According to r²SCAN, Pt6Bi2P (space group C2/m) has a R at λ = 450 nm of 56 %, a R at λ = 550 nm of 56 %, a R at λ = 633 nm of 56 % and a R at λ = 650 nm of 57 %.
At the r²SCAN level, tetragonal ordered LaIr2Sn0.5Si1.5 (space group P-4m2) shows a R at λ = 450 nm of 43 %, a R at λ = 550 nm of 48 %, a R at λ = 633 nm of 49 % and a R at λ = 650 nm of 51 %.
At the r²SCAN level, RuIr (space group P-6m2) shows a R at λ = 450 nm of 70 %, a R at λ = 550 nm of 70 %, a R at λ = 633 nm of 66 % and a R at λ = 650 nm of 66 %.
At the r²SCAN level, monoclinic Al7Ca3Ir4 (space group C2/m) shows a R at λ = 450 nm of 55 %, a R at λ = 550 nm of 55 %, a R at λ = 633 nm of 60 % and a R at λ = 650 nm of 61 %.
According to r²SCAN, Heusler InLuPd2 (space group Fm-3m) has a R at λ = 450 nm of 26 %, a R at λ = 550 nm of 58 %, a R at λ = 633 nm of 74 % and a R at λ = 650 nm of 76 %.
At the r²SCAN level, orthorhombic AlTi2V (space group Cmcm) shows a R at λ = 450 nm of 55 %, a R at λ = 550 nm of 53 %, a R at λ = 633 nm of 55 % and a R at λ = 650 nm of 55 %.
At the r²SCAN level, trigonal Au2Ga2LaY (space group P-3m1) shows a R at λ = 450 nm of 42 %, a R at λ = 550 nm of 49 %, a R at λ = 633 nm of 53 % and a R at λ = 650 nm of 52 %.
According to r²SCAN, Mg3Au2In (space group Pmc21) has a R at λ = 450 nm of 74 %, a R at λ = 550 nm of 72 %, a R at λ = 633 nm of 79 % and a R at λ = 650 nm of 80 %.
At the r²SCAN level, Sc2Pd3Al (space group P-3m1) shows a R at λ = 450 nm of 29 %, a R at λ = 550 nm of 36 %, a R at λ = 633 nm of 63 % and a R at λ = 650 nm of 66 %.
According to r²SCAN, orthorhombic GeNRu2Sr2 (space group Immm) has a R at λ = 450 nm of 44 %, a R at λ = 550 nm of 49 %, a R at λ = 633 nm of 51 % and a R at λ = 650 nm of 50 %.
At the r²SCAN level, cubic Au3CaGa (space group Pa-3) shows a R at λ = 450 nm of 59 %, a R at λ = 550 nm of 68 %, a R at λ = 633 nm of 68 % and a R at λ = 650 nm of 68 %.
According to r²SCAN, tetragonal ordered Ta0.5Nb0.5Mo (space group P4/mmm) has a R at λ = 450 nm of 53 %, a R at λ = 550 nm of 52 %, a R at λ = 633 nm of 56 % and a R at λ = 650 nm of 58 %.
According to r²SCAN, HfTiAl2 (space group P4/mmm) has a R at λ = 450 nm of 47 %, a R at λ = 550 nm of 48 %, a R at λ = 633 nm of 52 % and a R at λ = 650 nm of 52 %.
According to r2SCAN+rVV10, tetragonal ordered Ta5Se0.5S1.5 (space group P4mm) has a R at λ = 450 nm of 44 %, a R at λ = 550 nm of 52 %, a R at λ = 633 nm of 55 % and a R at λ = 650 nm of 55 %.
According to r²SCAN, tetragonal CoPd7 (space group I4/mmm) has a R at λ = 450 nm of 67 %, a R at λ = 550 nm of 70 %, a R at λ = 633 nm of 72 % and a R at λ = 650 nm of 73 %.
According to r²SCAN, monoclinic Ag2Al (space group P21/m) has a R at λ = 450 nm of 63 %, a R at λ = 550 nm of 68 %, a R at λ = 633 nm of 69 % and a R at λ = 650 nm of 69 %.
At the r²SCAN level, tetragonal Ca2GaGe3Ni4 (space group P-4m2) shows a R at λ = 450 nm of 46 %, a R at λ = 550 nm of 58 %, a R at λ = 633 nm of 64 % and a R at λ = 650 nm of 63 %.
At the r²SCAN level, tetragonal InMnNNi2 (space group P4/mmm) shows a R at λ = 450 nm of 42 %, a R at λ = 550 nm of 45 %, a R at λ = 633 nm of 46 % and a R at λ = 650 nm of 46 %.
At the r²SCAN level, monoclinic Ge3SiSr3 (space group C2/m) shows a R at λ = 450 nm of 44 %, a R at λ = 550 nm of 42 %, a R at λ = 633 nm of 43 % and a R at λ = 650 nm of 43 %.
At the r²SCAN level, tetragonal Cu2PSiSr (space group I4mm) shows a R at λ = 450 nm of 39 %, a R at λ = 550 nm of 39 %, a R at λ = 633 nm of 40 % and a R at λ = 650 nm of 40 %.
According to r²SCAN, orthorhombic GePt2 (space group Pnma) has a R at λ = 450 nm of 52 %, a R at λ = 550 nm of 56 %, a R at λ = 633 nm of 56 % and a R at λ = 650 nm of 56 %.
At the r²SCAN level, orthorhombic AlTb2 (space group Pnma) shows a R at λ = 450 nm of 48 %, a R at λ = 550 nm of 53 %, a R at λ = 633 nm of 53 % and a R at λ = 650 nm of 53 %.
According to r²SCAN, tetragonal CuIr5Ti4 (space group P4/mmm) has a R at λ = 450 nm of 55 %, a R at λ = 550 nm of 53 %, a R at λ = 633 nm of 51 % and a R at λ = 650 nm of 51 %.
At the r²SCAN level, hexagonal Fe5Th (space group P6/mmm) shows a R at λ = 450 nm of 55 %, a R at λ = 550 nm of 60 %, a R at λ = 633 nm of 58 % and a R at λ = 650 nm of 59 %.